Computed values

According to rVV10, monoclinic Sn2O3 (C2/m) has a unit cell dimension a of 14.54 Å, a lattice constant b of 3.282 Å and a unit cell dimension c of 7.757 Å.

According to MACE-MPA-0 (machine-learned potential), tetragonal YRh2Zn2 (P4/mbm) has a G_VRH of 42.17 GPa, a Hill-averaged Young's modulus of 113.9 GPa, a C11 of 170.6 GPa, a C12 of 119.3 GPa, a C13 of 91.10 GPa and a C33 of 203.0 GPa.

At the GGA-PBEsol level, orthorhombic Mg2ZnS2Se (Cmc21) shows a theoretical bandgap of 2.64 eV.

According to GGA-PBEsol, monoclinic Ba2Cu2HfS5 (C2/m) has a G_VRH of 34.66 GPa, a Hill-averaged Young's modulus of 87.79 GPa, a Poisson's ratio (Hill) of 0.266, a polycrystalline longitudinal elastic wave velocity v_l of 4.335 km s⁻¹, a transverse sound velocity v_t of the polycrystalline aggregate of 2.447 km s⁻¹ and a Debye temperature from elastic constants of 292.6 K.

According to GGA-PBEsol, a neutral Ti vacancy defect (VTi) (site 2 of 3) in orthorhombic NbTi3O8 (Pmm2) (24-atom cell, μ_i = μ_i(pure element)) (remark: doubtful: a missing or small moment may come from starting with too little spin, or none) has a defect formation enthalpy ΔH_f of 11.11 eV.

At the LDA level, C substituting for N (site 8 of 8) in Ga3AlN4 (P3m1) (12.5% C) (remark: doubtful) shows a net μ_spin per cell of 0.173 μB and a maximum spin magnetic moment on a single atom of 0.052 μB.

According to GGA-PBEsol, a (010) slab of orthorhombic BaMgF4 (Cmc21) (21.9 Å thick film) has an E_vac − E_VBM of 8.03 eV.

At the r²SCAN level, a (010) slab of orthorhombic ordered Cd0.2Hg0.4Zn0.4Se (Imm2) (6.3 Å thick film) shows a theoretical bandgap of 1.24 eV.

At the PBEsol+DMFT level, tetragonal HoMn2Si2 (I4/mmm) shows a largest persistent d-electron local moment in the paramagnet of 1.787 μB and a max. instantaneous d moment of 2.522 μB.

At the r²SCAN level, Mn substituting for Pt in PtCoO2 (R-3m) (1 in 7) shows a near-Fermi-level density of states (DOS, window half-width ≈ 0.4 eV) of 0.171 states/eV per atom, a degree of spin polarisation around E_F of 9.95 %, a net μ_spin per cell of 4.164 μB and a maximum spin magnetic moment on a single atom of 4.037 μB.

At the GGA-PBEsol level, tetragonal PdAuSn4 (P4/mmm) shows a C33 of 106.7 GPa, a C44 of 4.40 GPa and a Poisson's ratio (Hill) of 0.452.

At the GGA-PBEsol level, orthorhombic Ti2Ru3RhAl2 (Pmm2) shows a near-Fermi-level density of states (DOS, window half-width ≈ 0.4 eV) of 0.370 states/eV per atom.

At the PET-OMat-S (machine-learned potential) level, the (100) surface of MoNi5 (Cmmm) (7.1 Å film) shows a surface energy σ of 2.50 J m⁻².

At the GGA-PBEsol level, a slab cut parallel to the (001) plane of Ca4Sn2N (slab thickness of about 7 Å, indexed in the ordered cell, Ca atoms nearest the surface replaced with Mg) shows a mean nearest-neighbor separation of 2.505 Å, a vertical distance between the top and bottom atoms of 4.297 Å and a separation between a replacement atom and the closest atom in the rest of the thin film of 2.081 Å.

According to GGA-PBEsol, rhombohedral La2Ru3Ni (R-3m) has a theoretical bandgap of 0.00 eV.

According to r²SCAN+rVV10, a (110) slab of monoclinic W6Ag (C2/m) (8.1 Å thick film) (remark: doubtful: it includes the strain energy of another functional's geometry) has a surface energy σ of 3.75 J m⁻².